First-principles data

Ti at the In position in bixbyite In₂O₃ (Ia3̄) (In(C2) site, q = +1, without phonon-carrier scattering, n_def = 1e20 cm⁻³, T = 300 K, RTA) was studied in r²SCAN + T-matrix and Boltzmann transport (remark: this method missed its lab check on dopants that give free carriers; the defect's scattering is probably a little low), where its ν at 50% cumulative κ_L equals 1.5 THz and its phonon mean free path ℓ at which the normalised accumulated κ is 50% equals 130 nm.
Within HSE06 (partly with r²SCAN force constants) + T-matrix and Boltzmann transport, Mg on Al's site in zinc-blende AlAs (F-43m) (charge -1, no free-carrier scattering, 1e20 defects/cm³, 300 K, relaxation-time approximation) (remark: the same calculation in r2SCAN missed its lab check on dopants that give free carriers; the defect's scattering is probably a little low) is found to have a ν at 50% cumulative κ_L of 1.9 THz and a phonon mean free path ℓ at which the normalised accumulated κ is 50% of 350 nm.
Within r²SCAN + T-matrix and Boltzmann transport, W on In's site in zinc-blende InP (F-43m) (charge +1, 2 unpaired electrons, no free-carrier scattering, 1e20 defects/cm³, 300 K, relaxation-time approximation) (remark: this method missed its lab check on dopants that give free carriers; the defect's scattering is probably a little low; leaves out scattering by the defect's spin or reorientation) is found to have a ν at 50% cumulative κ_L of 1.3 THz and a phonon mean free path ℓ at which the normalised accumulated κ is 50% of 440 nm.
Within HSE06 (partly with r²SCAN force constants) + T-matrix and Boltzmann transport, C on Si's site in beta-Si3N4 (P63/m) (neutral, 1e20 defects/cm³, 300 K, relaxation-time approximation) (remark: the same calculation in r2SCAN missed its lab check; this method makes the pure crystal's conductivity far too high) is found to have a ν at 50% cumulative κ_L of 4.2 THz and a phonon mean free path ℓ at which the normalised accumulated κ is 50% of 310 nm.